- AlInSi2Te6 [P312]: PBEsol+D3 V/N 29.0 Å3/atom
- V6RuCo [Pm-3], -1% uniaxial strain along [001]: PBEsol V/N 12.6 Å3/atom
- AgSbSn2 [R-3m, no. 166], -1% isotropic strain within the (0001) plane: MACE-MPA-0 (machine-learned potential) V/N 26.8 Å3/atom
- C2SSeY4 [R3m, no. 160]: r²SCAN V/N 19.7 Å3/atom
- Ga8S3Se5 [P3m1, no. 156], -1% isotropic strain within the (0001) plane: rev-vdW-DF2 V/N 23.4 Å3/atom
- GeSi5Ti3 [C2, no. 5]: PBEsol V/N 14.1 Å3/atom
- Pt2S5SeTi [P3m1, no. 156]: rev-vdW-DF2 V/N 19.2 Å3/atom
- Al3Cu2Rh [P-3m1, no. 164]: PET-OMat-S (machine-learned potential) V/N 13.3 Å3/atom
- Au4Mo [I4/m, no. 87]: PBEsol V/N 16.6 Å3/atom
- HgPb3SSe3 [Cm, no. 8]: r²SCAN V/N 29.3 Å3/atom
- Al2S2Se2Zn [P-4, no. 81]: HSE06 V/N 22.6 Å3/atom
- AgPdTa [I4mm, no. 107]: rSCAN V/N 16.4 Å3/atom
- Co6NiTi [I4/mmm, no. 139]: SevenNet-0 (machine-learned potential) V/N 11.3 Å3/atom
- Al4As3In2P3 [P3m1, no. 156], -0.75% isotropic strain within the (0001) plane: HSE06 V/N 23.1 Å3/atom
- Ga3AlN4 [P3m1], +1.6% uniaxial strain along [0001]: GFN1-xTB (tight binding) V/N 12.9 Å3/atom
- Cl4F2K2Te [I4/mmm, no. 139]: HSE06 V/N 26.9 Å3/atom